## oxidative attack of H2O2 on the Ge–Si bond of the Ge(SiH3)(OH)2–SiH3 cluster model of SiGe in water, 1 further explicit water, etchant at 1 mol/L, multistep oxidation
ωB97M-V/SMD//B3LYP-D4 results
remark: this method missed its lab check; no saddle was found, so a constrained structure stands in for it
electronic energy of the second transition state (Ge–Si bond breaking) with respect to the isolated reactants: 26.6 kJ/mol

## Pd (space group Fm-3m), He_i, under 1 bar of He, if no compound forms
r²SCAN+rVV10 on rescaled r²SCAN geometries results
remark: not checked against measurements; run without spin, though r2SCAN would give the crystal moments
base-10 logarithm of the solid solubility of helium at 100 °C in atoms per matrix atom: -56.6
base-10 logarithm of the solid solubility of helium at 400 °C in atoms per matrix atom: -33.6
base-10 logarithm of the solid solubility of helium at 800 °C in atoms per matrix atom: -22.7

## W (space group Im-3m), W-site Ar impurity at the mixed dislocation (b = 1/2⟨111⟩, character angle 71°), Burgers vector 1/2⟨111⟩, line along ⟨111⟩, glide plane (110), one defect per 8.2 Å of line
GGA-PBEsol results
shortest bond length of Ar at the dislocation core: 2.51 Å
q_Löwdin(Ar) at the dislocation core: 0.39 e
lowest-energy site to core center distance: 2.1 Å
Voronoi excess volume of its most favourable core site before segregation: 13.0 %

## aqueous-phase Zr–O bond scission in the ZrO2 cluster model Zr(OH)3-OZr(OH)3 by HO2⁻ without O–O cleavage in the anion, 3 further explicit waters, etchant at 1 mol/L, an alternative to the lowest path found, a path on which the metal first binds the new group
LC-ωPBE-D3(BJ)/SMD//B3LYP-D4 results
remark: this method missed its lab check; the metal has fewer neighbors than in many solids, so may react far more easily than its film; the metal may hold too few waters; ωB97M-V's barriers on metals are below measured ones; forms with a further bridge, which can be much lower, were left out
Gibbs free energy barrier at 25 °C (largest rise from the reactants or any preceding minimum): 40.7 kJ/mol

## otherwise H-passivated Ge(001)-2×1 surface, reaction SnH3* + H* → SnH2* + H2(g) (elimination from an adsorbed fragment; the group's H leaves with the other site's H) at neighbouring atoms of two dimers in one row (Ge-SnH3 and Ge-H), 2.56 nm² cell
HSE06-D3(BJ)//r²SCAN+rVV10 with a ωB97M-V cluster correction results
remark: not checked against measurements
reaction energy to the separated products: 0.65 eV
ΔE(ads. products), pre-desorption reaction energy: 0.57 eV
product desorption energy: 0.08 eV

## α-cristobalite SiO2(101) with 4.9 Q³ silanols/nm², N atom (in C7H17HfN2O2; bonded to 2 C and Hf; one of 2 alike) of the adsorbed product of the step O-Hf(NEtMe)3* + HCOOH → O-Hf(NEtMe)2(O2CH)* + HNEtMe (earlier: Hf(NEtMe)4 binds at O-H and loses NEtMe as HNEtMe), coverage 0.61 per nm²
PBEsol ΔSCF on r²SCAN+rVV10 geometries results
remark: not checked against measurements; the product may have lower forms
N 1s core-level shift relative to N bonded to 2 C and one Hf in gas-phase Hf(NEtMe)4: 0.54 eV

## the reaction NiCl* + H* → Ni* + HCl* on Ni/Si-terminated NiSi(010) (axes b < a < c)
r²SCAN+rVV10//rev-vdW-DF2 results
remark: the same calculation in rev-vdW-DF2 missed its lab check; the surface itself rearranges
ΔE‡ from the separately adsorbed reactants: 1.78 eV

## hydroxylated anatase TiO2(001), with 4.7 terminal OH per nm², O atom (bonded to O, and to Ti of the surface) of intact adsorbed O3, coverage 0.78 per nm²
r²SCAN+rVV10 results
remark: the real surface's full reconstruction is left out
r(O-O): 1.27 Å
d(O–Ti_surf): 2.50 Å
height z (z = 0 at the top heavy atom of the adsorbate-free surface): 0.6 Å

## C (space group Fd-3m), S on C's site next to a vacancy of C, charge -1, spin 1/2, about D3d symmetry, nucleus: C with 4 C at 1.53 to 1.55 Å, 4.08 Å from the atom with the most spin, mean of 12 alike
DD-PBE0 on HSE06 geometries results
carbon-13 contact hyperfine coupling: 4.33 MHz
¹³C anisotropic hyperfine parameter b (A∥ = a + 2b): 0.41 MHz
net unpaired spin inside the atomic Voronoi polyhedron: 0.003 electrons

## BN (space group F-43m), interstitial Cr, neutral
r²SCAN + T-matrix and Boltzmann transport results
remark: this method missed its lab check; may not be converged in the phonon mesh; rough, as an atom is too loosely held to be harmonic
threshold defect concentration (10% decrease in lattice thermal conductivity κ_lat, 300 K): 1.6e+18 cm^-3
threshold defect concentration (50% decrease in lattice thermal conductivity κ_lat, 300 K): 1.8e+19 cm^-3

## reaction HfCpCl3* + H* → HfCl3* + CpH* on Si-terminated HfSi(210) (axes b < c < a)
r²SCAN+rVV10//rev-vdW-DF2 results
remark: the same calculation in rev-vdW-DF2 missed its lab check; only an estimate, as no saddle converged
ΔE‡ from the separately adsorbed reactants: 2.48 eV

## XeF2 adsorbed on the hydroxylated (010) surface of β-Ga2O3 bearing 5.8 terminal OH/nm² and 5.8 bridging OH/nm², coverage 0.73 per nm², intact
r²SCAN+rVV10 results
remark: not checked against measurements; at best metastable, as a reacted form is lower in r2SCAN+rVV10
adsorption energy, negative when adsorption is favourable: -0.79 eV

## 1L MoS2 covered by amorphous SiO2, S atom (bonded to 3 Mo at 2.36 to 2.37 Å; 0.7 Å from the defect's centre; 1.7 Å into the monolayer MoS2 from the interface) at an S vacancy (charge -1; spin moment 1 μB; 1.5 Å into the monolayer MoS2 from the interface) in a stack
PBEsol ΔSCF on HSE06+D3(BJ) geometries results
remark: atoms' shifts narrowly missed their lab check; one small model of the interface; the mean of any spin-split line; includes a wider rearrangement of the stack; atoms move off their sites
S 2p CLS vs. the same atom with the defect absent: -0.37 eV

## M-phase (P21/c) ZrO2 (-111) film with 6 layers of metal ions and vacuum on both sides, bare, doped with 1 N for O and 1 F for O per 44 Å² cell, dopants in the second cation layer
r²SCAN+rVV10 results
remark: not checked against measurements
smallest F-to-N distance r_min: 2.54 Å
avg. bond-vector change (far from dopants): 0.01 Å

## the reaction Ir(CH2CHCH2)3* → Ir(CH2CHCH2)2(CH2CCH2)* + H* on Ir(111) precovered with 5.6 CO per nm², 1.61 nm² cell
RPBE//rev-vdW-DF2 results
remark: the barrier may be too low, as DFT didn't follow the whole path; the reactant is unbound in this method, so this means little
transition-state energy relative to the adsorbed reactant: 1.07 eV

## the reaction CH3CH(CH3)OH* → CH3CH(CH3)O* + H* on Ru(0001) precovered with 2.0 CH2CHCHCH2 per nm², 1.02 nm² cell
optB88-vdW//rev-vdW-DF2 results
remark: the same calculation in rev-vdW-DF2 missed its lab check on clean surfaces' barriers
transition-state energy relative to the adsorbed reactant: 0.56 eV
TS energy shift, covered minus clean surface, gas-referenced: -0.06 eV

## indium gallium oxide (amorphous, 1 In per 1 Ga), In atom (bonded to 5 O; 3.58 Å from the defect) at interstitial H (charge +1; as a hydroxyl; nearest metals Ga at 2.5 Å, In at 2.7 Å, In at 2.7 Å, Ga at 2.8 Å and In at 3.1 Å)
r²SCAN results
remark: not checked against measurements; a learned potential made the glass; without the cell's charged background, about 0.2 eV higher per unit of positive charge; with the core hole its sign may differ
initial-state indium 1s core-electron binding energy minus its mean value in the film without defects: 0.25 eV
initial-state indium 1s core-electron binding energy minus that of the same atom without the defect: -0.01 eV

## amorphous InGaZnO4 quenched at 270 K/ps, O atom (bonded to 2 In and 2 Zn; 3.50 Å from the defect) at an O vacancy with one H 4.6 Å away (charge +1; as H on metal; the missing O was bonded to 1 In and 3 Zn; the metals nearest to the vacant site are Zn at 1.9 Å, Zn at 2.3 Å, In at 2.6 Å, Zn at 2.9 Å and Ga at 3.2 Å)
HSE06 on r²SCAN geometries results
remark: such values missed their lab check; a learned potential made the glass; includes a lasting rearrangement of the glass
C_Q(¹⁷O): 5.10 MHz

## atomic C on Si-terminated TaSi2(10-12) with 15.7 Si per nm² preadsorbed, 1.53 nm² cell
r²SCAN+rVV10//rev-vdW-DF2 results
remark: the same calculation in rev-vdW-DF2 missed its lab check on clean surfaces; the surface itself rearranges; the layer rearranges into a lower form than its reference; an adsorbed state may be short-lived; the layer has a lower arrangement that the search missed; the layer is metastable
formation energy with CH4(g) and H2(g) as reference states: 1.95 eV

## Al2O3/Al0.25Ga0.75N(0001) interface with a nearby nitrogen vacancy, 3.5 Å into the Al0.25Ga0.75N from interface 2, the N face, (000-1), of Al0.25Ga0.75N against Al2O3, at a site bonded to 4 Ga
HISS results
remark: one site in one model; a metastable level in HSE06; the same calculation in HSE06 missed its lab check
(+2/+1) charge transition level above the VBM of Al0.25Ga0.75N: 1.41 eV
(+1/0) charge transition level above the VBM of Al0.25Ga0.75N: 3.92 eV
(0/-1) charge transition level above the VBM of Al0.25Ga0.75N: 3.84 eV

## monoclinic HfO2, (H_i + Mg_Hf) complex, net spin 1 μB at charge 0 and 0 μB at charge -1
HISS results
remark: one charge is never the lowest (negative U); such values missed their lab check
vertical emission energy for radiative electron capture at charge state 0: 3.63 eV

## the aqueous conversion of [Mn(C2H3N3)2(H2O)4]²⁺ (octahedral, sextet, ligand bound by 2 ring N, protonated at ring N ×2) to [Mn(C2H3N3)2(H2O)3]²⁺ (trigonal bipyramidal, sextet, ligand bound by 2 ring N, protonated at ring N ×2), balanced by liquid water; ligand, in any protonation state: 1,2,4-triazole
LC-ωPBE-D3(BJ)/SMD//B3LYP-D4 with no outer waters results
remark: not checked against measurements
ΔG°(25 °C): 14.7 kJ/mol

## O vacancy near the interface of Al2O3/SiO2 on the Si(001) substrate, 2.6 Å into the amorphous SiO2 from interface 4, the lower (001) face of Si against SiO2, at a site bonded to 2 Si
TASK results
remark: one site in one model; a metastable level in HSE06; the defect moves or rebonds away from this site; the same calculation in HSE06 missed its lab check
+2/+1 CTL with respect to the VBM of Si: 0.10 eV

## substitutional Hf_Si near the interface of SiO2 on a Si3N4 substrate, 1.3 Å into the amorphous SiO2 from interface 2, at a site bonded to 1 N + 3 O
r²SCAN results
remark: one site in one model; shallow levels aren't counted
charge state stable throughout the band gap of amorphous Si3N4: 0.00 e

## aqueous-phase oxidation of Si(SiH3)F2-SiH3 (a model cluster for silicon) by HO2⁻ at the Si-Si bond, 6 further explicit waters, etchant at 1 mol/L, multistep oxidation
ωB97M-V/SMD//B3LYP-D4 results
remark: this method missed its lab check; another of the molecules may react from a side branch more easily
contribution of the gas-phase electronic energy to Δ‡G at T = 25 °C: 42.2 kJ/mol
ΔΔG‡_solv (continuum model, 25 °C): -2.9 kJ/mol
ZPE contribution to ΔG‡ at 25 °C: -7.2 kJ/mol
thermal enthalpy contribution to ΔG‡ at 25 °C: 1.0 kJ/mol
entropic contribution (−TΔS‡) to the Gibbs free energy of activation at 25 °C: -2.7 kJ/mol

## MoOCl4 on Si-terminated tetragonal MoSi2(112) with 6.5 CH3 nm⁻² preadsorbed, 1.24 nm² cell
rev-vdW-DF2 results
remark: this method missed its lab check on clean surfaces; the surface itself rearranges; the layer rearranges into a higher form than its reference, and a lower one may exist; an adsorbed state may be short-lived; it may split as it lands; the layer has a lower arrangement that the search missed; may include a further rebuilding of the surface
weakening of adsorption relative to the clean surface (positive if weaker): 1.40 eV

## rutile TiO2 with 2 Sc for Ti and 1 O vacancy in 8 formula units, lowest arrangement found, (101) film clamped to the lattice of RuO2, space group P1
r²SCAN+rVV10 results
remark: not checked against measurements; the film keeps a shear from its dopants' order
in-plane strain ε_∥ applied via the basal lattice parameter (> 0 for tension): -3.69 %
in-plane epitaxial strain applied through c (positive for tension): 1.68 %

## zinc-blende GaP (space group F-43m), (V_P + Te_P) complex, charge +1, spin 1/2, about C1 symmetry, nucleus: Ga with 2 P at 2.41 to 2.43 Å, 1 Ga at 2.70 Å and 1 Te at 2.89 Å, 3.46 Å from the atom with the most spin
r²SCAN on HSE06 geometries results
remark: this charge is never the stable one; the isotropic part lacks core polarization; in a test radical the isotropic part was over 25% off the all-electron value
isotropic hyperfine parameter a(⁶⁹Ga): 173 MHz
⁶⁹Ga anisotropic hyperfine parameter b (A∥ = a + 2b): 19.9 MHz

## cubic InP (space group F-43m), (P_In + Mg_In) complex, charge 0, spin 1/2, about C1 symmetry, nucleus: In with 4 P at 2.55 to 2.60 Å, 6.38 Å from the atom with the most spin
DD-PBE0 on HSE06 geometries results
net unpaired spin inside the atomic Voronoi polyhedron: 0.011 electrons

## the second transition state in the aqueous cleavage of the Si-N bond of Si(NHSiH3)(NH2)2-NH2 (a cluster model of silicon nitride) by H2F3⁻, 3 further explicit waters, etchant at 1 mol/L, associative path; at this point: Si-N breaks and H transfer
ωB97M-V/SMD//B3LYP-D4 results
WBI of the Si–N bond to the leaving group: 0.10
IAO net charge q(Si) of the central atom: 1.82 e
IAO atomic charge on the departing N atom: -0.85 e

## C on Ga's site with added H near the interface of Al2O3 on GaN(0001), 1.3 Å into the GaN from interface 1, the Ga face, (0001), of GaN against Al2O3
TASK results
remark: one site in one model; the passivant doesn't stay bonded at the defect; its depth differs with its charge; the same calculation in HSE06 missed its lab check
(+2/0) charge transition level above the VBM of GaN: 1.36 eV

## gaseous Mo(C2Me2)(CO)5⁻, doublet, in loosely held pieces, anion of: (2-butyne)pentacarbonylmolybdenum
ωB97X-D3(BJ) results
shortest Mo–C distance: 1.935 Å